First-principles data

## amorphous indium-zinc oxide (1:5 In:Zn), O atom (bonded to 2 In and 2 Zn; 3.89 Å from the defect) at interstitial H (charge -1; as H on metal; nearest metals Zn at 1.7 Å, Zn at 1.7 Å, Zn at 2.1 Å, Zn at 2.6 Å and In at 3.1 Å)
LAK on r2SCAN geometries results
remark: such values missed their lab check; a learned potential made the glass; usually not the lowest form at this charge
quadrupole coupling C_Q of ¹⁷O: -3.13 MHz

## amorphous In-Ga-Zn oxide (In:Ga:Zn = 1:1:2), Zn atom (bonded to 4 O; 2.92 Å from the defect) at two interstitial H from a split H2 (charge 0; as one H on metal and a hydroxyl; the metals nearest to either H are Zn at 1.6 Å, Zn at 2.5 Å, In at 2.6 Å, In at 2.6 Å and In at 2.8 Å)
LAK on r2SCAN geometries results
remark: such values missed their lab check; a learned potential made the glass
quadrupole coupling C_Q of ⁶⁷Zn: -25.1 MHz

## amorphous indium-zinc oxide (1:3 In:Zn), O atom (of a hydroxyl; neighbours Zn at 2.01 Å (which has 4 O), In at 2.10 Å (5 O), In at 2.54 Å (6 O); H at 0.997 Å; 1.0 Å from the defect) at interstitial H (charge +1; as a hydroxyl; nearest metals Zn at 2.3 Å, Zn at 2.5 Å, In at 2.8 Å, In at 2.8 Å and In at 3.0 Å)
HSE06 ΔSCF on r2SCAN geometries results
remark: a learned potential made the glass; includes a lasting rearrangement of the glass; without the cell's charged background, about 0.2 eV higher per unit of positive charge
core-level O 1s binding-energy shift (relative to its element's mean in the defect-free film): 1.01 eV

## (0001) surface of β-Si3N4 covered with NH2 (6.0 nm⁻²) and NH (6.0 nm⁻²), reaction B-N-H* + AlMe3 → B-N-AlMe2* + CH4 (next cycle's ligand exchange; following N-H* + BCl3 → N-BCl2* + HCl and then N-BCl2* + NH3 → N-BCl(NH2)* + HCl and then N-BCl(NH2)* + NH3 → N-B(NH2)2* + HCl; the grafted B is bonded to one NH of the surface), slab area 1.50 nm² per cell
rev-vdW-DF2//r2SCAN+rVV10 results
remark: r2SCAN+rVV10 missed its lab check on barriers
activation barrier (from the adsorbed state): 1.18 eV
transition-state energy (relative to the separated reactants): -0.15 eV
reverse barrier (from the adsorbed products): 1.72 eV

## alpha-quartz SiO2 (P3221), Sn on Si's site next to a vacancy of Si, net spin 1 μB at charge -1 and 0 μB at charge -2, in a metastable form at charge -2
r2SCAN results
remark: the same atoms are lower as another defect; it has rearranged away from the named sites; one vibration describes it poorly; such values missed their lab check
Huang Rhys factor (charge -1, from the geometry of charge -2): 32
effective phonon energy (charge -1, along the -1/-2 configuration coordinate): 29 meV
Huang Rhys factor (charge -2, from the geometry of charge -1): 49
effective phonon energy (charge -2, along the -1/-2 configuration coordinate): 33 meV
emission width at 0 K (electron capture at charge -1): 0.50 eV
emission width at 0 K (hole capture at charge -2): 0.49 eV

## zircon-type HfO4Si, Si on the Hf site paired with a substitutional B impurity at the Si site, charge -2, Cs symmetry, local vibrational mode: the 3rd highest of 3, in a phonon gap
PBEsol at r2SCAN's lattice results
remark: its lab check passed, but had no case like this
harmonic wavenumber: 767 cm-1

## ordered Hf0.5Zr0.5O2 (Pc, monoclinic), H interstitial defect paired with a substitutional Sc impurity at the Hf site, ordered phase of the alloy, minimum-energy defect configuration at each q
HSE06 results
remark: not checked against measurements
transition level above valence band (+1/0): 0.55 eV
pressure coefficient of the transition level's height above the valence band (+1/0): -4 meV/GPa
pressure coefficient of the transition level's depth below the conduction band (+1/0): 15 meV/GPa

## amorphous multicomponent oxide with In, Ga and Zn cations in a mole ratio of 2:3:1, Ga atom (bonded to 4 O; 3.76 Å from the defect) at an O vacancy (charge +2; the missing O was bonded to 1 In, 1 Ga and 1 Zn; nearest metals Zn at 1.7 Å, Ga at 1.9 Å, In at 2.3 Å, Ga at 3.5 Å and Ga at 3.8 Å)
LAK on r2SCAN geometries results
remark: such values missed their lab check; a learned potential made the glass
quadrupole coupling C_Q of ⁷¹Ga: -14.2 MHz

## homoepitaxial Au adatom on Au(111) under 3% biaxial tensile strain
RPBE results
remark: not checked against measurements
hopping diffusion barrier in the easiest direction: 0.147 eV

## layered hexagonal phase of AlN containing magnesium at 16.7% and zirconium at 16.7% of the cation sites, constrained to stay flat, in-plane lattice fixed to that of wurtzite (0001) at -1% biaxial strain, one Al32Mg8Zr8N48 special quasirandom structure
LDA results
remark: not checked against measurements
energy relative to the wurtzite film: 285.7 meV per formula unit

## bare Pt(111), ordered monolayer of the alcohol C12H26O (R-OH → RO* + ½ H2, R = dodecyl)
r2SCAN+rVV10 on rev-vdW-DF2 geometries results
remark: not checked against measurements; a small difference, which magnifies errors
reaction energy per added molecule (on going from 3.75 to 4.28 per nm², negative if favourable): 0.1 eV
reaction energy per added molecule (on going from 4.28 to 5.00 per nm², negative if favourable): -0.8 eV

## Zn on Ga's site with added H near the interface of Al2O3 on GaN(0001), 3.4 Å inside GaN from interface 1, Al2O3/GaN on the (0001) Ga face
r2SCAN results
remark: one site in one model; shallow levels aren't counted
stable charge across the gap of GaN: 0.00 e